DFT results

CaAgGa3 (space group I-4m2) by r2SCAN -> phonon-limited basal-plane resistivity at 300 K 16.46 μΩ·cm, e-ph resistivity at 300 K (I ∥ c) 14.64 μΩ·cm, total EPC strength λ 0.442, electron mean free path at 300 K 9.328 nm
Sr2YS3 (space group P-3m1) by r2SCAN -> phonon-limited basal-plane resistivity at 300 K 28.38 μΩ·cm, e-ph resistivity at 300 K (I ∥ c) 139.6 μΩ·cm, total EPC strength λ 0.266, electron mean free path at 300 K 8.192 nm
Ti4Zn (space group I4/mmm) by r2SCAN -> phonon-limited basal-plane resistivity at 300 K 55.50 μΩ·cm, e-ph resistivity at 300 K (I ∥ c) 101.7 μΩ·cm, total EPC strength λ 0.815, electron mean free path at 300 K 2.262 nm
Ir2PdGa3 (space group P4/mmm) by r2SCAN -> phonon-limited basal-plane resistivity at 300 K 16.78 μΩ·cm, e-ph resistivity at 300 K (I ∥ c) 13.86 μΩ·cm, total EPC strength λ 0.518, electron mean free path at 300 K 10.43 nm